Computed values

PBE0 predicts that Sn2Si5C in I-4 (+3.6% (001) biaxial strain) (remark: doubtful) has a computed band gap of 0.94 eV.
HSE06+D3(BJ) gives BiAsOS2 in P4/nmm (on the lattice of BiSbOS2) a computed band gap of 0.99 eV.
HSE06 hybrid DFT gives Ta2MoWSi2C6 in Cm a computed band gap of 0.00 eV.
r2SCAN meta-GGA predicts that Pt2TaS6 in C2/m (in the unit cell of Zr2TaS6) has a computed band gap of 0.00 eV.
MN15 predicts that HgN2 in C2/m has a computed band gap of 2.07 eV.
HSE06 hybrid DFT gives Sc3AlN4 in Cmmm a computed band gap of 1.31 eV.
HSE06 hybrid DFT predicts that La4CoBiSb in Amm2 (+3% uniaxial strain along [100]) has a computed band gap of 0.00 eV.
optB88-vdW gives Ca2Cu3AlGa4 in P-4m2 a computed band gap of 0.00 eV.
HISS gives Co7Ni5 in Pmm2 (remark: doubtful: the cell isn't fully relaxed) a computed band gap of 0.00 eV.
CAM-B3LYP predicts that CdMg2S2Se in R3m has a computed band gap of 5.47 eV.
AM05 gives V4GaGeC2 in P-6m2 a computed band gap of 0.00 eV.
HSE06 hybrid DFT predicts that Cu2SiSe3 in Cc ((100) plane strained biaxially by +4.5%, remaining dimensions unchanged) has a computed band gap of 1.07 eV.
HSE06+D3 predicts that C4H16Cl6N2Pt in Immm (external pressure of 4 GPa) has a computed band gap of 3.40 eV.
LAK gives Ag6GeSO8 in I4_1/amd ([100]–[001] shear strain: +4.5%) (remark: doubtful: the gap is so narrow that the bands may be crossed or inverted) a computed band gap of 0.11 eV.
HSE06 hybrid DFT predicts that rubidium lithium molybdate (RbLiMoO4) in P31c (-0.5% (0001) biaxial strain) has a computed band gap of 6.21 eV.
rMS-RPBEl predicts that Ga4TaNb3O16 in C2 (under uniaxial strain of -3.6% in the [001] direction, other dimensions fixed) has a computed band gap of 3.60 eV.
HISS gives TiCu5 in F-43m a computed band gap of 0.00 eV.
MGGAC predicts that double perovskite Sr2CoNbO6 in Fm-3m has a computed band gap of 2.31 eV.
TASK gives LaMnPdSb2 in P4/nmm a computed band gap of 0.00 eV.
HSE06 hybrid DFT gives InGa4P2As3 in Imm2 a computed band gap of 1.43 eV.
HSEsol predicts that β-zinc pyrovanadate in C2/m has a computed band gap of 3.84 eV.
GW (G0W0@r2SCAN) gives BiN2F5 in Immm (+3% biaxial strain in the (100) plane) a computed band gap of 6.75 eV.
HSEsol predicts that C4H2N2O4 in P21/c (at 1.5 GPa) has a computed band gap of 3.67 eV.
HSE12s predicts that a sheet of Ge2Bi2Te5 has a computed band gap of 1.20 eV.